First-principles data

Ba2IrPdB2N2 (P-4m2)
functional: r2SCAN
mean atomic volume: 16.1 Å3/atom

ThIr4Pt8 (I4/mmm, No. 139)
functional: r2SCAN
mean atomic volume: 16.6 Å3/atom